First-principles data

compound	space group	system	method	remark	result
MgCd2ZnO4	R3m	[0001], [11-20] shear strain component = +3.6%	r²SCAN	without LO-TO splitting	highest-frequency Γ mode without LO–TO splitting 612 1/cm
SrTa2S5O	Cm	-1% uniaxial strain along [001]	WC	-	calculated band gap 1.28 eV
Mg3RhAg2	P4/mmm	-	PET-MAD-S 1.6 (machine-learned potential)	-	Hill-averaged shear modulus G_H 42.04 GPa; VRH Young's modulus 106.9 GPa; elastic stiffness c11 124.4 GPa; elastic stiffness c12 55.15 GPa; elastic stiffness c13 63.79 GPa; elastic stiffness c33 91.39 GPa
TaCoGe	P63mc	-	SevenNet-l3i5 (machine-learned potential)	without LO-TO splitting	highest-frequency Γ mode without LO–TO splitting 279 1/cm
GaAl2P2As	P3m1	-	CHGNet 0.3.0 (machine-learned potential)	-	cell volume per atom 21.7 Å3/atom
Ga4AsBi3	P-43m	-	HSE06	-	density of states N(E) averaged over approximately E_F ± 0.2 eV 0.024 states/eV per atom; Hill-averaged shear modulus G_H 28.99 GPa; VRH Young's modulus 72.34 GPa; elastic stiffness c11 75.41 GPa; elastic stiffness c12 33.98 GPa; elastic stiffness c44 36.31 GPa
RbScO2	R-3m	-	PBEsol	doubtful	m_h* (harmonic average over directions) 1.046 m₀
Ti2Mo2S5Se3	P3m1	[11-20], [1-100] shear strain component = +3.38%	GFN1-xTB (tight binding)	-	strain energy per atom 2.631 meV/atom; σ_shear 1.332 GPa